DFT results

r2SCAN + spin-orbit coupling predicts that krausite (KFe(SO4)2·H2O) has a μ_orb of Fe (spins ∥ [−0.47 −0.10 1]) of 0.016 μ_B and a μ_orb of Fe (spins ∥ [−0.97 1 −0.46]) of 0.014 μ_B.

r2SCAN+rVV10 gives the 197Au Mössbauer effect in BiAu2Te (space group R-3m, #166) an Au Mössbauer ΔEQ of 0.19 mm/s, a principal component of the electric field gradient at the gold site of 1.83 ×10²¹ V/m² and a gold electric field gradient (EFG) asymmetry parameter of 0.00.